Relaxed structures from a DFT study of Ga on Si's site near the interface of pseudomorphic Si0.75Ge0.25 on Si(001)

They can include metastable forms and reference structures, such as a clean host or a free molecule. Learned potentials proposed many of the starting structures, and made any amorphous part.

A periodic cell (GaGe30Si209, charge -1), relaxed in HSE06:
240
Lattice="12.174 0 0 0 12.174 0 0 0 32.9198" pbc="T T T"
Si 7.915 0.6 0.684
Si 11.564 1.856 0.69
Si 3.038 3.031 0.709
Si 6.679 4.289 0.686
Ge 10.344 5.476 0.712
Si 1.83 6.684 0.706
Si 5.468 7.927 0.704
Ge 9.121 9.136 0.712
Ge 0.63 10.308 0.688
Si 4.27 11.565 0.713
Ge 0.013 0.026 2.086
Si 3.66 1.215 2.078
Ge 7.31 2.445 2.081
Si 10.969 3.633 2.104
Si 2.405 4.85 2.058
Si 6.106 6.111 2.052
Si 9.752 7.311 2.119
Si 1.231 8.478 2.107
Si 4.856 9.739 2.086
Si 8.47 10.981 2.086
Ge 4.248 5.498 3.437
Si 7.911 6.711 3.434
Si 1.866 0.611 3.466
Si 5.469 1.797 3.46
Si 9.164 3.03 3.477
Si 0.603 4.277 3.459
Si 11.582 7.894 3.476
Si 3.04 9.136 3.465
Si 6.669 10.354 3.459
Ge 10.305 11.57 3.498
Si 6.088 0.004 4.839
Si 3.61 7.32 4.841
Si 7.295 8.517 4.787
Si 10.974 9.708 4.828
Si 2.468 10.975 4.824
Si 9.719 1.246 4.896
Ge 1.209 2.435 4.87
Ge 4.868 3.626 4.878
Ge 8.533 4.88 4.854
Si 0.005 6.078 4.857
Si 7.886 0.642 6.223
Si 1.822 6.683 6.226
Ge 5.48 7.886 6.205
Ge 9.135 9.077 6.202
Ge 0.621 10.369 6.224
Si 4.261 11.618 6.2
Si 11.533 1.826 6.273
Si 3.028 3.051 6.287
Si 6.707 4.253 6.265
Si 10.384 5.465 6.253
Si -0.001 0.029 7.646
Si 3.655 1.226 7.62
Si 7.303 2.44 7.621
Si 10.959 3.651 7.64
Si 2.428 4.88 7.626
Si 6.08 6.053 7.625
Si 9.722 7.246 7.621
Si 1.208 8.498 7.585
Ge 4.881 9.788 7.602
Ge 8.539 10.975 7.613
Si 1.834 0.631 8.992
Si 5.474 1.857 8.979
Si 9.127 3.029 8.995
Si 0.613 4.268 9.003
Si 4.262 5.448 8.989
Si 7.903 6.647 8.976
Ge 11.554 7.915 9.007
Ge 3.004 9.144 9.005
Si 6.711 10.356 9.004
Si 10.376 11.573 9.025
Ge 6.111 0.03 10.377
Si 9.729 1.21 10.365
Si 1.254 2.454 10.359
Si 4.868 3.649 10.379
Si 8.489 4.842 10.353
Si 0.026 6.075 10.39
Ge 3.658 7.268 10.415
Ge 7.315 8.502 10.381
Si 10.952 9.763 10.417
Si 2.373 10.989 10.379
Ge 11.588 1.79 11.742
Si 6.692 4.254 11.749
Ge 10.318 5.51 11.741
Si 7.946 0.632 11.785
Si 3.047 3.062 11.754
Si 1.807 6.673 11.801
Si 5.5 7.873 11.802
Si 9.136 9.161 11.785
Si 0.606 10.34 11.775
Ge 4.219 11.577 11.769
Si 3.61 1.252 13.143
Si 7.321 2.455 13.13
Si 1.238 8.524 13.133
Si 8.519 10.976 13.149
Ge 10.953 3.65 13.173
Si 2.449 4.863 13.153
Si 6.104 6.056 13.155
Si 9.701 7.341 13.152
Ge 4.873 9.709 13.196
Si 0.009 12.133 13.167
Si 1.835 0.577 14.511
Ge 5.476 1.827 14.53
Si 9.089 3.077 14.543
Si 0.641 4.251 14.518
Si 4.275 5.475 14.519
Si 7.905 6.705 14.533
Ge 11.556 7.949 14.528
Si 10.339 11.558 14.51
Si 3.013 9.1 14.568
Si 6.731 10.356 14.557
Ge 9.718 1.224 15.914
Ge 1.23 2.415 15.921
Si 4.87 3.679 15.925
Si 8.514 4.894 15.915
Ge 0.033 6.06 15.93
Si 3.657 7.272 15.904
Si 7.313 8.523 15.915
Si 10.945 9.794 15.923
Si 2.418 10.952 15.898
Si 6.08 12.147 15.932
Si 7.879 0.594 17.309
Si 11.551 1.847 17.324
Si 3.081 3.035 17.309
Si 6.694 4.276 17.282
Si 10.325 5.485 17.299
Si 1.875 6.681 17.299
Si 5.475 7.916 17.268
Si 9.136 9.133 17.282
Si 0.598 10.384 17.261
Si 4.248 11.534 17.276
Si 0.002 0.011 18.639
Si 3.666 1.194 18.643
Si 7.296 2.442 18.646
Si 2.442 4.855 18.646
Si 6.07 6.093 18.645
Ga 1.221 8.536 18.645
Si 10.941 3.672 18.662
Si 9.726 7.311 18.664
Si 4.878 9.731 18.659
Si 8.53 10.952 18.657
Si 1.831 0.604 20.006
Si 5.478 1.824 20.012
Si 9.121 3.042 20.015
Si 0.606 4.273 20.011
Si 4.25 5.484 20.014
Si 7.894 6.697 20.002
Si 11.545 7.907 20.019
Si 3.067 9.143 20.026
Si 6.705 10.346 20.005
Si 10.362 11.558 20.009
Si 9.739 1.21 21.366
Si 1.217 2.436 21.359
Si 4.867 3.656 21.368
Si 8.514 4.873 21.369
Si 12.155 6.093 21.375
Si 3.663 7.32 21.377
Si 7.3 8.521 21.376
Si 10.944 9.724 21.375
Si 2.457 10.959 21.376
Si 6.091 12.171 21.37
Si 7.915 0.605 22.731
Si 11.566 1.824 22.724
Si 3.039 3.048 22.726
Si 6.693 4.26 22.732
Si 10.345 5.467 22.735
Si 1.823 6.702 22.719
Si 5.482 7.906 22.742
Si 9.123 9.137 22.739
Si 0.61 10.347 22.716
Si 4.263 11.581 22.74
Si 3.655 1.23 24.096
Si 7.305 2.433 24.089
Si 10.951 3.644 24.094
Si 2.431 4.877 24.083
Si 6.094 6.085 24.099
Si 9.738 7.301 24.088
Si 1.216 8.525 24.084
Si 4.87 9.743 24.088
Si 8.514 10.957 24.101
Si 0 12.169 24.082
Si 1.823 0.613 25.445
Si 0.608 4.263 25.446
Si 4.259 5.479 25.446
Si 11.565 7.913 25.446
Si 3.041 9.135 25.444
Si 10.349 11.566 25.449
Si 5.479 1.832 25.454
Si 9.129 3.036 25.454
Si 7.92 6.691 25.456
Si 6.688 10.35 25.457
Si 6.081 0.002 26.813
Si 9.738 1.214 26.817
Si 1.217 2.438 26.808
Si 4.87 3.657 26.811
Si 8.523 4.863 26.814
Si 12.172 6.088 26.808
Si 3.651 7.308 26.802
Si 7.306 8.52 26.809
Si 10.956 9.739 26.808
Si 2.434 10.961 26.805
Si 7.908 0.607 28.172
Si 11.567 1.831 28.172
Si 3.045 3.046 28.168
Si 6.693 4.26 28.173
Si 10.348 5.473 28.17
Si 1.827 6.699 28.164
Si 5.477 7.91 28.162
Si 9.13 9.133 28.169
Si 0.61 10.35 28.165
Si 4.255 11.569 28.172
Si 0.005 0.002 29.526
Si 3.65 1.223 29.534
Si 7.298 2.432 29.533
Si 10.958 3.653 29.539
Si 2.437 4.874 29.525
Si 6.079 6.086 29.528
Si 9.734 7.301 29.524
Si 1.221 8.525 29.526
Si 4.871 9.736 29.52
Si 8.52 10.958 29.532
Si 1.827 0.61 30.893
Si 5.473 1.827 30.901
Si 9.124 3.04 30.891
Si 0.618 4.265 30.89
Si 4.255 5.48 30.896
Si 7.902 6.698 30.881
Si 11.564 7.908 30.874
Si 3.054 9.125 30.886
Si 6.69 10.349 30.886
Si 10.352 11.574 30.883
Si 8.494 4.867 32.235
Si 0.02 6.099 32.242
Si 7.274 8.515 32.24
Si 10.953 9.736 32.216
Si 2.475 10.96 32.237
Si 9.743 1.219 32.257
Si 1.22 2.438 32.253
Si 4.855 3.654 32.262
Si 3.649 7.305 32.264
Si 6.086 12.171 32.256

A periodic cell (GaGe30Si209, net moment 1 μB), relaxed in HSE06:
240
Lattice="12.174 0 0 0 12.174 0 0 0 32.9198" pbc="T T T"
Si 7.914 0.599 0.684
Si 11.563 1.856 0.69
Si 3.037 3.032 0.709
Si 6.678 4.289 0.686
Ge 10.342 5.475 0.712
Si 1.829 6.684 0.706
Si 5.467 7.927 0.704
Ge 9.119 9.136 0.711
Ge 0.629 10.308 0.688
Si 4.269 11.565 0.713
Ge 0.012 0.027 2.085
Si 3.659 1.216 2.078
Ge 7.309 2.446 2.08
Si 10.968 3.635 2.104
Si 2.405 4.851 2.058
Si 6.105 6.112 2.052
Si 9.751 7.312 2.118
Si 1.23 8.479 2.106
Si 4.855 9.74 2.085
Si 8.469 10.982 2.085
Ge 4.248 5.5 3.436
Si 7.911 6.715 3.434
Si 1.865 0.613 3.465
Si 5.469 1.799 3.459
Si 9.164 3.032 3.476
Si 0.603 4.279 3.458
Si 11.582 7.896 3.475
Si 3.039 9.139 3.464
Si 6.668 10.357 3.459
Ge 10.305 11.572 3.496
Si 6.088 0.008 4.838
Si 3.609 7.324 4.839
Si 7.295 8.522 4.787
Si 10.974 9.713 4.827
Si 2.468 10.979 4.822
Si 9.719 1.25 4.895
Ge 1.209 2.439 4.868
Ge 4.868 3.63 4.876
Ge 8.533 4.884 4.852
Si 0.005 6.082 4.856
Si 7.887 0.648 6.222
Si 1.823 6.688 6.225
Ge 5.48 7.89 6.203
Ge 9.136 9.084 6.202
Ge 0.621 10.374 6.223
Si 4.261 11.623 6.199
Si 11.534 1.831 6.271
Si 3.029 3.056 6.285
Si 6.709 4.258 6.263
Si 10.385 5.47 6.252
Si 0 0.036 7.645
Si 3.655 1.233 7.619
Si 7.304 2.447 7.62
Si 10.96 3.657 7.638
Si 2.429 4.886 7.624
Si 6.08 6.059 7.624
Si 9.722 7.253 7.62
Si 1.208 8.505 7.584
Ge 4.881 9.794 7.599
Ge 8.54 10.984 7.614
Si 1.835 0.637 8.99
Si 5.476 1.864 8.977
Si 9.129 3.037 8.994
Si 0.615 4.274 9.001
Si 4.264 5.453 8.986
Si 7.905 6.653 8.974
Ge 11.556 7.922 9.005
Ge 3.007 9.151 9.004
Si 6.713 10.362 9.002
Si 10.379 11.582 9.026
Ge 6.112 0.038 10.375
Si 9.73 1.221 10.367
Si 1.255 2.464 10.358
Si 4.87 3.657 10.379
Si 8.49 4.85 10.352
Si 0.029 6.083 10.388
Ge 3.66 7.275 10.412
Ge 7.316 8.51 10.378
Si 10.952 9.771 10.416
Si 2.374 10.997 10.378
Ge 11.594 1.8 11.743
Si 6.695 4.261 11.748
Ge 10.322 5.517 11.738
Si 7.948 0.638 11.784
Si 3.05 3.068 11.752
Si 1.811 6.68 11.798
Si 5.503 7.878 11.799
Si 9.138 9.168 11.783
Si 0.608 10.349 11.773
Ge 4.222 11.584 11.766
Si 3.612 1.26 13.143
Si 7.323 2.463 13.129
Si 9.7 7.349 13.149
Si 1.239 8.533 13.131
Si 8.518 10.984 13.148
Ge 10.955 3.666 13.179
Si 2.452 4.874 13.154
Si 6.107 6.065 13.155
Ge 4.874 9.716 13.193
Si 0.008 12.143 13.168
Si 1.837 0.584 14.508
Ge 5.48 1.831 14.528
Si 9.093 3.081 14.544
Si 0.653 4.259 14.523
Si 4.282 5.477 14.518
Si 7.911 6.709 14.533
Ge 11.559 7.955 14.523
Si 10.339 11.563 14.508
Si 3.017 9.107 14.564
Si 6.733 10.36 14.555
Ge 9.716 1.228 15.914
Ge 1.23 2.423 15.927
Si 4.873 3.685 15.927
Si 8.514 4.899 15.917
Ge 0.026 6.079 15.941
Si 3.663 7.282 15.903
Si 7.316 8.528 15.913
Si 10.939 9.8 15.921
Si 2.421 10.961 15.897
Si 6.08 12.152 15.931
Si 7.88 0.594 17.308
Si 11.552 1.843 17.323
Si 3.088 3.034 17.308
Si 6.7 4.275 17.284
Si 10.327 5.482 17.305
Si 1.896 6.672 17.299
Si 5.486 7.915 17.268
Si 9.138 9.132 17.284
Si 0.601 10.383 17.252
Si 4.251 11.538 17.274
Si 12.172 0.009 18.64
Si 3.667 1.195 18.647
Si 7.296 2.441 18.648
Si 6.071 6.092 18.647
Ga 1.203 8.543 18.648
Si 10.941 3.669 18.667
Si 2.443 4.854 18.657
Si 9.72 7.311 18.668
Si 4.881 9.732 18.654
Si 8.526 10.952 18.657
Si 1.832 0.597 20.003
Si 5.481 1.819 20.014
Si 9.122 3.036 20.017
Si 0.607 4.265 20.014
Si 4.26 5.475 20.02
Si 7.895 6.691 20.007
Si 11.544 7.896 20.024
Si 3.082 9.124 20.022
Si 6.708 10.34 20.008
Si 10.36 11.551 20.009
Si 9.736 1.205 21.368
Si 1.215 2.429 21.362
Si 4.869 3.647 21.373
Si 8.514 4.868 21.372
Si 12.154 6.085 21.38
Si 3.661 7.309 21.381
Si 7.296 8.516 21.378
Si 10.938 9.72 21.377
Si 2.445 10.947 21.367
Si 6.088 12.165 21.37
Si 7.914 0.597 22.732
Si 11.565 1.816 22.725
Si 3.039 3.04 22.727
Si 6.695 4.252 22.735
Si 10.344 5.459 22.739
Si 1.823 6.692 22.723
Si 5.484 7.899 22.745
Si 9.121 9.128 22.742
Si 0.608 10.336 22.717
Si 4.261 11.566 22.734
Si 3.649 1.218 24.091
Si 7.304 2.424 24.091
Si 10.95 3.636 24.096
Si 2.43 4.869 24.085
Si 6.092 6.077 24.101
Si 9.735 7.295 24.091
Si 1.213 8.517 24.086
Si 4.865 9.735 24.09
Si 8.51 10.95 24.102
Si 12.171 12.162 24.083
Si 1.822 0.604 25.446
Si 0.607 4.255 25.447
Si 4.257 5.471 25.448
Si 11.563 7.906 25.448
Si 3.039 9.127 25.447
Si 5.477 1.821 25.451
Si 9.128 3.028 25.456
Si 7.918 6.684 25.458
Si 6.687 10.342 25.457
Si 10.347 11.558 25.45
Si 9.736 1.207 26.817
Si 1.215 2.431 26.808
Si 4.866 3.647 26.808
Si 8.52 4.857 26.815
Si 12.17 6.081 26.809
Si 3.648 7.301 26.804
Si 7.303 8.514 26.81
Si 10.954 9.732 26.809
Si 2.431 10.954 26.806
Si 6.077 12.169 26.813
Si 7.906 0.601 28.172
Si 11.566 1.825 28.172
Si 3.043 3.04 28.168
Si 6.691 4.252 28.172
Si 10.346 5.468 28.171
Si 1.825 6.694 28.166
Si 5.475 7.905 28.163
Si 9.128 9.128 28.17
Si 0.608 10.345 28.166
Si 4.253 11.563 28.173
Si 3.648 1.218 29.534
Si 7.296 2.427 29.533
Si 10.956 3.649 29.538
Si 2.435 4.869 29.525
Si 6.076 6.08 29.527
Si 9.732 7.296 29.524
Si 1.219 8.521 29.526
Si 4.869 9.731 29.521
Si 8.518 10.954 29.532
Si 0.003 12.171 29.527
Si 1.826 0.607 30.893
Si 5.472 1.825 30.901
Si 9.123 3.037 30.891
Si 0.616 4.262 30.89
Si 4.254 5.477 30.896
Si 7.901 6.694 30.881
Si 11.562 7.905 30.874
Si 3.052 9.122 30.886
Si 6.688 10.346 30.887
Si 10.35 11.572 30.883
Si 8.492 4.865 32.234
Si 0.018 6.097 32.242
Si 7.272 8.513 32.239
Si 10.951 9.734 32.216
Si 2.474 10.959 32.237
Si 9.741 1.217 32.257
Si 1.219 2.437 32.253
Si 4.854 3.653 32.262
Si 3.648 7.303 32.264
Si 6.084 12.169 32.256

A periodic cell (GaGe60Si419, charge -1), relaxed in HSE06:
480
Lattice="12.174 12.174 0 -12.174 12.174 0 0 0 32.9198" pbc="T T T"
Si -0.61 1.855 0.69
Ge -1.831 5.475 0.713
Si 1.83 6.683 0.707
Si -6.706 7.926 0.704
Si 5.469 7.927 0.704
Ge -3.054 9.135 0.712
Ge 9.121 9.136 0.712
Ge 0.63 10.308 0.689
Si -7.904 11.565 0.713
Si 4.27 11.566 0.714
Si -4.26 12.773 0.685
Si 7.914 12.773 0.684
Si -0.611 14.03 0.691
Si -9.137 15.205 0.709
Si 3.037 15.206 0.709
Si -5.495 16.462 0.687
Si 6.679 16.462 0.687
Ge -1.831 17.649 0.713
Si 1.829 18.858 0.706
Ge 0.63 22.481 0.688
Ge 0.013 0.025 2.086
Si -1.205 3.632 2.104
Si 2.405 4.849 2.058
Si -6.068 6.11 2.052
Si 6.106 6.11 2.052
Si -2.423 7.31 2.119
Si 1.231 8.478 2.107
Si -7.318 9.739 2.086
Si 4.856 9.739 2.086
Si -3.705 10.98 2.086
Si 8.47 10.98 2.086
Ge 0.013 12.2 2.086
Si -8.514 13.389 2.079
Si 3.659 13.389 2.078
Ge -4.864 14.618 2.081
Ge 7.31 14.618 2.081
Si -1.205 15.807 2.105
Si 2.405 17.024 2.058
Si -2.422 19.484 2.119
Si 1.231 20.652 2.107
Ge 4.248 5.497 3.437
Si -4.264 6.711 3.435
Ge 4.248 17.671 3.437
Si -4.263 18.885 3.435
Si -3.01 3.029 3.477
Si 0.603 4.275 3.459
Si -0.592 7.893 3.476
Si -9.134 9.136 3.466
Si 3.04 9.136 3.465
Si -5.506 10.353 3.46
Si 6.669 10.354 3.46
Ge -1.869 11.569 3.498
Ge 10.305 11.569 3.498
Si -10.308 12.784 3.467
Si 1.865 12.785 3.467
Si -6.705 13.97 3.461
Si 5.469 13.97 3.461
Si -3.01 15.204 3.477
Si 0.602 16.45 3.459
Si -0.592 20.067 3.477
Si 3.61 7.32 4.84
Si -4.88 8.516 4.787
Si 7.295 8.517 4.787
Si -1.2 9.708 4.828
Si -9.706 10.975 4.824
Si 2.468 10.975 4.823
Si -6.086 12.177 4.839
Si 6.088 12.177 4.838
Si 3.61 19.494 4.841
Si -1.199 21.882 4.829
Ge 1.21 2.435 4.87
Ge -3.641 4.88 4.853
Si 0.005 6.077 4.856
Si -2.455 13.42 4.896
Si 9.72 13.419 4.896
Ge 1.208 14.609 4.87
Ge -7.305 15.799 4.878
Ge 4.868 15.8 4.878
Ge -3.641 17.054 4.854
Si 0.005 18.251 4.857
Si 1.822 6.682 6.225
Ge -6.695 7.884 6.206
Ge 5.48 7.885 6.204
Ge -3.04 9.077 6.202
Ge 0.62 10.369 6.223
Si -7.913 11.618 6.202
Si 4.261 11.617 6.2
Si -4.289 12.816 6.224
Si 7.886 12.816 6.224
Si 1.822 18.856 6.226
Ge -3.039 21.252 6.204
Ge 0.621 22.543 6.225
Si -0.64 1.825 6.273
Si 3.03 3.05 6.288
Si -1.79 5.464 6.253
Si -0.642 14 6.274
Si 3.028 15.225 6.287
Si -5.466 16.426 6.265
Si 6.707 16.427 6.265
Si -1.789 17.638 6.255
Si 0 0.029 7.647
Si -1.215 3.651 7.639
Si 2.429 4.879 7.625
Si -2.452 7.246 7.62
Si 1.208 8.498 7.583
Ge -7.294 9.787 7.602
Ge 4.882 9.787 7.6
Ge -3.635 10.975 7.612
Ge 8.541 10.976 7.615
Si -0.001 12.203 7.645
Si -8.518 13.399 7.622
Si 3.655 13.4 7.619
Si -4.871 14.614 7.623
Si 7.303 14.614 7.621
Si -1.216 15.825 7.643
Si 2.428 17.052 7.627
Si -6.093 18.227 7.625
Si 6.079 18.225 7.627
Si -2.451 19.42 7.622
Si 1.208 20.671 7.585
Si 0.614 4.267 9.003
Si 4.263 5.446 8.988
Si -4.271 6.647 8.976
Ge -0.62 7.915 9.005
Ge 3.005 9.144 9.003
Si -5.463 10.356 9.004
Si 6.712 10.355 9.004
Si -1.799 11.573 9.025
Si 10.377 11.575 9.028
Si -10.34 12.805 8.993
Si 1.834 12.805 8.991
Si -6.697 14.029 8.983
Si 5.474 14.03 8.979
Si -3.049 15.204 9
Si 9.127 15.203 8.995
Si 0.614 16.441 9.005
Si 4.261 17.618 8.992
Si -4.271 18.82 8.976
Ge -0.619 20.089 9.008
Ge 3.004 21.318 9.006
Si 1.254 2.455 10.36
Si -3.686 4.84 10.352
Si 0.026 6.075 10.387
Ge 3.66 7.268 10.412
Ge -4.86 8.502 10.38
Ge 7.317 8.502 10.38
Si -1.223 9.762 10.415
Si -9.8 10.988 10.379
Si 2.374 10.988 10.376
Ge -6.058 12.201 10.382
Ge 6.113 12.204 10.376
Si -2.445 13.382 10.367
Si 9.732 13.387 10.369
Si 1.254 14.627 10.36
Si -7.305 15.823 10.381
Si 4.866 15.818 10.383
Si -3.689 17.017 10.357
Si 0.027 18.249 10.39
Ge 3.658 19.441 10.415
Si -1.22 21.937 10.417
Ge -0.583 1.795 11.748
Ge -1.856 5.509 11.738
Ge -0.585 13.964 11.742
Si 6.692 16.428 11.749
Ge -1.856 17.684 11.741
Si 3.047 3.062 11.755
Si 1.809 6.672 11.797
Si -6.675 7.873 11.802
Si 5.5 7.871 11.8
Si -3.038 9.163 11.784
Si 9.138 9.16 11.785
Si 0.606 10.341 11.772
Ge -7.955 11.578 11.768
Ge 4.219 11.578 11.766
Si -4.222 12.803 11.793
Si 7.947 12.806 11.785
Si 3.044 15.229 11.761
Si -5.486 16.43 11.757
Si 1.808 18.847 11.802
Si 0.607 22.514 11.777
Si -2.48 7.339 13.145
Si 1.239 8.524 13.126
Si 8.522 10.976 13.147
Si -8.564 13.425 13.142
Si -4.852 14.629 13.132
Si 7.322 14.629 13.127
Si 1.238 20.698 13.134
Ge -1.219 3.659 13.181
Si 2.448 4.865 13.153
Ge -7.302 9.709 13.194
Ge 4.88 9.711 13.189
Si -3.647 10.972 13.159
Si 0.01 12.131 13.166
Si 3.61 13.416 13.151
Ge -1.22 15.824 13.172
Si 2.449 17.036 13.154
Si -6.076 18.235 13.164
Si 6.102 18.23 13.153
Si -2.472 19.515 13.151
Si 0.009 24.308 13.168
Si 0.649 4.257 14.528
Si 4.264 5.476 14.531
Si -4.272 6.705 14.531
Ge -0.621 7.948 14.514
Si -1.822 11.557 14.522
Si 10.341 11.556 14.51
Si 1.827 12.745 14.522
Si -10.338 12.752 14.511
Ge -6.699 14.002 14.53
Ge 5.477 14.003 14.53
Si 9.089 15.249 14.543
Si -3.083 15.25 14.542
Si 0.641 16.425 14.517
Si 4.275 17.65 14.52
Si -4.266 18.876 14.533
Ge -0.618 20.121 14.529
Si 3.017 9.102 14.556
Si -5.445 10.359 14.558
Si 6.735 10.356 14.555
Si 3.014 21.276 14.569
Ge 1.227 2.414 15.922
Si -3.666 4.892 15.911
Ge 0.017 6.073 15.932
Si 3.658 7.292 15.91
Si -4.867 8.524 15.911
Si 7.32 8.524 15.911
Si -1.23 9.774 15.928
Si 2.432 10.939 15.904
Si -9.757 10.954 15.899
Si -6.096 12.15 15.932
Si 6.087 12.149 15.926
Ge -2.457 13.397 15.915
Ge 9.718 13.396 15.912
Ge 1.234 14.591 15.921
Si -7.303 15.854 15.926
Si 4.871 15.855 15.924
Si -3.657 17.066 15.916
Ge 0.034 18.233 15.93
Si 3.657 19.448 15.903
Si -1.229 21.967 15.922
Si -0.624 1.843 17.324
Si -1.855 5.476 17.298
Si 1.864 6.7 17.311
Si -6.701 7.922 17.269
Si 5.485 7.913 17.267
Si -3.048 9.136 17.281
Si 0.607 10.359 17.279
Si -7.93 11.545 17.276
Si 4.256 11.544 17.274
Si -4.297 12.77 17.308
Si 7.88 12.767 17.309
Si -0.616 14.006 17.319
Si -9.099 15.223 17.304
Si 3.084 15.212 17.309
Si -5.477 16.448 17.281
Si 6.694 16.452 17.282
Si -1.844 17.648 17.3
Si 1.876 18.856 17.299
Si -3.036 21.301 17.284
Si 0.597 22.557 17.262
Si -0.005 0.007 18.639
Si -6.092 6.101 18.643
Si 6.075 6.09 18.645
Si -2.44 7.314 18.646
Si 1.222 8.532 18.645
Si 4.871 9.728 18.641
Si -8.515 13.38 18.645
Si 3.67 13.373 18.643
Si -4.878 14.616 18.648
Si 7.296 14.616 18.644
Si 2.45 17.033 18.646
Ga 1.221 20.71 18.645
Si -1.235 3.667 18.662
Si 2.438 4.864 18.663
Si -7.299 9.739 18.658
Si 8.518 10.945 18.654
Si -3.649 10.955 18.657
Si 0.006 12.176 18.656
Si -1.224 15.833 18.664
Si -2.444 19.477 18.664
Si 0.603 4.262 20.013
Si 4.259 5.478 20.016
Si -4.266 6.703 20.008
Si -0.607 7.914 20.003
Si -9.107 9.144 20.026
Si 3.045 9.135 20.009
Si -5.472 10.348 20.006
Si 6.692 10.34 20.011
Si -1.821 11.565 20.01
Si 10.352 11.553 20.009
Si -10.348 12.775 20.005
Si 1.835 12.789 20.008
Si -6.697 13.997 20.012
Si 5.481 14 20.014
Si -3.051 15.216 20.014
Si 9.119 15.214 20.016
Si 0.612 16.449 20.01
Si 4.261 17.663 20.014
Si -4.277 18.869 20.003
Si -0.628 20.08 20.019
Si 1.217 2.429 21.364
Si -3.659 4.873 21.367
Si -0.001 6.091 21.369
Si 3.65 7.307 21.371
Si -4.874 8.524 21.374
Si 7.301 8.518 21.375
Si -1.217 9.737 21.369
Si -9.718 10.959 21.376
Si 2.439 10.962 21.369
Si -6.085 12.172 21.371
Si 6.09 12.172 21.369
Si -2.436 13.39 21.371
Si 9.737 13.381 21.366
Si 1.217 14.617 21.363
Si -7.305 15.824 21.373
Si 4.87 15.833 21.368
Si -3.657 17.047 21.37
Si -0.018 18.267 21.375
Si 3.665 19.496 21.376
Si -1.232 21.896 21.374
Si -0.61 1.823 22.725
Si 3.039 3.045 22.729
Si -1.829 5.478 22.726
Si 1.824 6.699 22.731
Si -6.691 7.906 22.742
Si 5.475 7.914 22.732
Si -3.044 9.129 22.73
Si 9.122 9.137 22.74
Si 0.61 10.35 22.727
Si -7.912 11.58 22.741
Si 4.263 11.569 22.73
Si -4.26 12.78 22.731
Si 7.914 12.777 22.732
Si -0.608 14.002 22.727
Si 3.042 15.224 22.727
Si -5.479 16.433 22.732
Si 6.694 16.435 22.733
Si -1.828 17.642 22.736
Si 1.825 18.876 22.718
Si 0.609 22.521 22.715
Si -1.218 3.65 24.085
Si 2.433 4.871 24.088
Si -6.08 6.085 24.099
Si 6.085 6.086 24.091
Si -2.435 7.303 24.09
Si 1.216 8.525 24.09
Si -7.303 9.743 24.088
Si 4.868 9.742 24.09
Si -3.652 10.955 24.092
Si 8.514 10.956 24.101
Si -0.001 12.176 24.087
Si -8.518 13.401 24.098
Si 3.65 13.397 24.086
Si -4.869 14.607 24.091
Si 7.305 14.607 24.087
Si -1.223 15.82 24.096
Si 2.431 17.052 24.083
Si -2.437 19.476 24.087
Si 1.216 20.699 24.082
Si 0 24.343 24.083
Si 0.606 4.262 25.448
Si 4.259 5.479 25.448
Si -0.61 7.913 25.45
Si -9.132 9.134 25.444
Si 3.042 9.135 25.449
Si 10.348 11.566 25.45
Si -10.351 12.786 25.446
Si 1.825 12.787 25.447
Si 5.477 14.001 25.447
Si 9.131 15.215 25.448
Si 0.608 16.438 25.447
Si 4.259 17.652 25.447
Si -4.26 18.868 25.45
Si -0.609 20.088 25.445
Si -4.255 6.691 25.456
Si -5.48 10.347 25.451
Si 6.689 10.35 25.457
Si -1.826 11.566 25.451
Si -6.694 14.005 25.455
Si -3.046 15.21 25.456
Si 1.216 2.437 26.809
Si -3.651 4.863 26.813
Si -0.002 6.087 26.81
Si 3.651 7.306 26.805
Si -4.867 8.52 26.809
Si 7.304 8.52 26.809
Si -1.218 9.74 26.81
Si -9.74 10.96 26.805
Si 2.434 10.962 26.807
Si -6.089 12.174 26.81
Si 6.08 12.176 26.812
Si -2.437 13.389 26.817
Si 9.74 13.391 26.812
Si 1.217 14.614 26.809
Si -7.304 15.829 26.811
Si 4.868 15.826 26.806
Si -3.656 17.04 26.811
Si -0.002 18.263 26.808
Si 3.65 19.481 26.802
Si -1.217 21.913 26.808
Si -0.608 1.83 28.172
Si 3.044 3.046 28.168
Si -1.827 5.473 28.171
Si 1.827 6.699 28.167
Si -6.697 7.909 28.162
Si 5.478 7.91 28.164
Si -3.044 9.132 28.171
Si 9.13 9.133 28.169
Si 0.61 10.35 28.167
Si -7.917 11.567 28.169
Si 4.255 11.569 28.173
Si -4.266 12.78 28.173
Si 7.909 12.783 28.169
Si -0.607 14.004 28.172
Si 3.045 15.22 28.168
Si -5.481 16.434 28.174
Si 6.692 16.431 28.169
Si -1.829 17.649 28.168
Si 1.827 18.873 28.165
Si 0.61 22.523 28.165
Si -1.217 3.652 29.539
Si 2.437 4.873 29.527
Si 6.078 6.085 29.529
Si -2.441 7.3 29.524
Si 1.221 8.525 29.527
Si -7.302 9.735 29.52
Si 4.871 9.736 29.521
Si -3.654 10.958 29.533
Si 8.52 10.96 29.53
Si -12.169 12.175 29.526
Si 0.005 12.176 29.527
Si -8.522 13.395 29.531
Si 3.65 13.397 29.534
Si -4.876 14.605 29.533
Si 7.298 14.605 29.532
Si -1.218 15.828 29.536
Si 2.436 17.048 29.525
Si 6.078 18.258 29.525
Si -2.441 19.475 29.523
Si 1.221 20.699 29.526
Si 0.617 4.265 30.891
Si 4.255 5.48 30.898
Si -4.273 6.696 30.881
Si -0.61 7.908 30.875
Si -9.12 9.125 30.886
Si 3.054 9.125 30.887
Si -5.485 10.348 30.887
Si 6.69 10.35 30.886
Si -1.823 11.574 30.884
Si 10.351 11.574 30.883
Si -10.346 12.783 30.892
Si 1.827 12.784 30.894
Si -6.701 14.001 30.901
Si 5.473 14.001 30.901
Si -3.05 15.214 30.891
Si 9.124 15.213 30.891
Si 0.616 16.439 30.889
Si 4.255 17.654 30.896
Si -4.272 18.872 30.882
Si -0.61 20.082 30.874
Si -3.681 4.866 32.235
Si 0.02 6.098 32.243
Si -4.901 8.514 32.239
Si 7.274 8.516 32.24
Si -1.221 9.735 32.217
Si -9.699 10.96 32.237
Si 2.475 10.961 32.238
Si -3.68 17.041 32.235
Si 0.019 18.272 32.242
Si -1.221 21.909 32.216
Si 1.22 2.437 32.253
Si 3.649 7.304 32.265
Si -6.089 12.17 32.256
Si 6.086 12.171 32.256
Si -2.432 13.393 32.257
Si 9.743 13.392 32.257
Si 1.219 14.613 32.253
Si -7.319 15.828 32.262
Si 4.855 15.828 32.261
Si 3.649 19.478 32.264
